Calculated properties

formula	functional	result
O_ads on Os/Pt(111) capped with one monolayer of Rh (strain = +2%)	HSE06 (VASP, free layers: 2, k points: 12, layers: 4)	O chemisorption energy at 1/4 ML -1.73 eV; differential O adsorption energy from 1/4 to 1/2 ML -1.44 eV; adsorption-induced work-function shift ΔΦ at θ = 1/4 ML 0.95 eV
oxygen on a monolayer of Ir on Pt on Os(0001)	HSE06 (our DFT code, free layers: 2, layers: 4)	O chemisorption energy at 1/4 ML -2.33 eV; adsorption-induced work-function shift ΔΦ at θ = 1/4 ML 0.20 eV
+7.5%-strained Ni(1 ML)/Cu(111) surface with adsorbed oxygen	the mean of r2SCAN and BEEF-vdW	O chemisorption energy at 1/4 ML -2.90 eV; differential O adsorption energy from 1/4 to 1/2 ML -2.34 eV; adsorption-induced work-function shift ΔΦ at θ = 1/4 ML 0.60 eV; frequency of the oxygen vibration normal to the surface at 1/4 ML coverage 355 cm^-1; swap energy of the two topmost layers of the oxygen-covered surface 0.38 eV per atom
-2%-strained rhodium (111) surface with adsorbed O atoms	the mean of r2SCAN and BEEF-vdW	O chemisorption energy at 1/4 ML -1.89 eV; differential O adsorption energy from 1/4 to 1/2 ML -1.45 eV; energy of adsorption of additional oxygen from 1/2 up to 1 monolayer coverage -0.28 eV; adsorption-induced work-function shift ΔΦ at θ = 1/4 ML 0.71 eV; frequency of the oxygen vibration normal to the surface at 1/4 ML coverage 498 cm^-1; swap energy of the two topmost layers of the oxygen-covered surface 0.00 eV per atom
atomic oxygen on the Mo monolayer supported on Ag(111)	BEEF-vdW (Quantum ESPRESSO, free layers: 2, k points: 12, layers: 4)	O chemisorption energy at 1/4 ML -4.64 eV
oxygen on a monolayer of Ag on Au(111) at +2% strain	r2SCAN (our DFT code, four layers)	O chemisorption energy at 1/4 ML -0.67 eV
oxygen on a monolayer of Ir on Os on Ir(111) at +1% strain	the mean of r2SCAN and BEEF-vdW	O chemisorption energy at 1/4 ML -1.46 eV; adsorption-induced work-function shift ΔΦ at θ = 1/4 ML 0.45 eV; swap energy of the two topmost layers of the oxygen-covered surface -0.043 eV per atom
+4.9%-strained Pt(1 ML)/Ir(111) surface with adsorbed oxygen	the mean of r2SCAN and BEEF-vdW	O chemisorption energy at 1/4 ML -1.02 eV; differential O adsorption energy from 1/4 to 1/2 ML -0.67 eV; swap energy of the two topmost layers of the oxygen-covered surface -0.007 eV per atom
+3%-strained Al(1 ML)/Ag(111) surface with adsorbed oxygen	PET-MAD (a learned potential)	O chemisorption energy at 1/4 ML -5.27 eV; differential O adsorption energy from 1/4 to 1/2 ML -5.65 eV; energy of adsorption of additional oxygen from 1/2 up to 1 monolayer coverage -6.90 eV; frequency of the oxygen vibration normal to the surface at 1/4 ML coverage 303 cm^-1
O_ads on Ni/Cu(111) capped with one monolayer of Co (strain = -1.3%)	the mean of r2SCAN and BEEF-vdW	O chemisorption energy at 1/4 ML -2.72 eV; swap energy of the two topmost layers of the oxygen-covered surface 0.23 eV per atom
+5%-strained copper (111) surface with adsorbed O atoms	r2SCAN (VASP, free layers: 2, k points: 12, layers: 4)	O chemisorption energy at 1/4 ML -1.95 eV; differential O adsorption energy from 1/4 to 1/2 ML -0.78 eV
O* on Rh_ML/Ru/Rh(111)	the mean of r2SCAN and BEEF-vdW	O chemisorption energy at 1/4 ML -1.82 eV; differential O adsorption energy from 1/4 to 1/2 ML -1.15 eV; swap energy of the two topmost layers of the oxygen-covered surface -0.11 eV per atom
O_ads on Ru/Re(0001) capped with one monolayer of Zn (strain = +3%)	the mean of r2SCAN and BEEF-vdW	O chemisorption energy at 1/4 ML -2.29 eV; frequency of the oxygen vibration normal to the surface at 1/4 ML coverage 347 cm^-1; swap energy of the two topmost layers of the oxygen-covered surface 0.69 eV per atom
chemisorbed oxygen on two monolayers of Ni on Co(0001) at +3% strain	the mean of r2SCAN and BEEF-vdW	O chemisorption energy at 1/4 ML -2.59 eV; differential O adsorption energy from 1/4 to 1/2 ML -1.72 eV; energy of adsorption of additional oxygen from 1/2 up to 1 monolayer coverage -0.31 eV; swap energy of the two topmost layers of the oxygen-covered surface 0.00 eV per atom
-3%-strained aluminum (111) surface with adsorbed O atoms	the mean of r2SCAN and BEEF-vdW	O chemisorption energy at 1/4 ML -4.37 eV; differential O adsorption energy from 1/4 to 1/2 ML -4.50 eV; energy of adsorption of additional oxygen from 1/2 up to 1 monolayer coverage -4.85 eV; adsorption-induced work-function shift ΔΦ at θ = 1/4 ML 0.06 eV; frequency of the oxygen vibration normal to the surface at 1/4 ML coverage 404 cm^-1; swap energy of the two topmost layers of the oxygen-covered surface 0.00 eV per atom
-4.9%-strained Re(1 ML)/Pd(111) surface with adsorbed oxygen	the mean of r2SCAN and BEEF-vdW	O chemisorption energy at 1/4 ML -3.19 eV; differential O adsorption energy from 1/4 to 1/2 ML -3.00 eV; energy of adsorption of additional oxygen from 1/2 up to 1 monolayer coverage -2.68 eV; adsorption-induced work-function shift ΔΦ at θ = 1/4 ML 0.03 eV; frequency of the oxygen vibration normal to the surface at 1/4 ML coverage 569 cm^-1; swap energy of the two topmost layers of the oxygen-covered surface 0.70 eV per atom
atomic oxygen on the Co monolayer supported on Cu(111)	the mean of r2SCAN and BEEF-vdW	O chemisorption energy at 1/4 ML -2.97 eV; differential O adsorption energy from 1/4 to 1/2 ML -2.03 eV; energy of adsorption of additional oxygen from 1/2 up to 1 monolayer coverage -1.64 eV; adsorption-induced work-function shift ΔΦ at θ = 1/4 ML 0.18 eV; frequency of the oxygen vibration normal to the surface at 1/4 ML coverage 463 cm^-1; swap energy of the two topmost layers of the oxygen-covered surface 0.57 eV per atom
+0.5%-strained technetium (0001) surface with adsorbed O atoms	the mean of r2SCAN and BEEF-vdW	O chemisorption energy at 1/4 ML -3.64 eV; adsorption-induced work-function shift ΔΦ at θ = 1/4 ML 0.32 eV; swap energy of the two topmost layers of the oxygen-covered surface 0.00 eV per atom
-1.3%-strained iridium (111) surface with adsorbed O atoms	PET-MAD (a learned potential)	O chemisorption energy at 1/4 ML -2.71 eV; differential O adsorption energy from 1/4 to 1/2 ML -2.32 eV; energy of adsorption of additional oxygen from 1/2 up to 1 monolayer coverage -0.96 eV; frequency of the oxygen vibration normal to the surface at 1/4 ML coverage 503 cm^-1
+2%-strained zirconium (0001) surface with adsorbed O atoms	r2SCAN (VASP, cutoff ev: 650, free layers: 2, k points: 12, layers: 4)	O chemisorption energy at 1/4 ML -6.38 eV; frequency of the oxygen vibration normal to the surface at 1/4 ML coverage 427 cm^-1
atomic oxygen on the W monolayer supported on Os(0001)	RPA (VASP, free layers: 2, layers: 4)	O chemisorption energy at 1/4 ML -4.29 eV
oxygen on a monolayer of Rh on Pt(111) at -1.3% strain	HSE06 (our DFT code, free layers: 2, k points: 16, layers: 4)	O chemisorption energy at 1/4 ML -2.67 eV; adsorption-induced work-function shift ΔΦ at θ = 1/4 ML 0.87 eV
chemisorbed oxygen on two monolayers of Ir on Pd(111) at +0.6% strain	r2SCAN (VASP, free layers: 2, layers: 4)	O chemisorption energy at 1/4 ML -1.70 eV
oxygen on Pd(111) at -2% strain	r2SCAN (VASP, four layers)	O chemisorption energy at 1/4 ML -1.42 eV; adsorption-induced work-function shift ΔΦ at θ = 1/4 ML 0.49 eV